- BeBa$_3$N$_2$O (space group P4/mmm, #123): HSE06 hybrid DFT calculated bandgap 1.47 eV
- CdAgCsO$_2$ (space group C2/m, #12): WC m$_e$* 0.34 m_e